Calculated properties

Calculations on YCaCu2NaS4 (#111) with PET-OMAD-S (machine-learned potential) (remark: doubtful: the cell and its end members may not have kept one structure) yield an alloy formation enthalpy from the P-43m parent compounds Na3CaYS4 and Cu3CaYS4 of -31.37 meV per atom.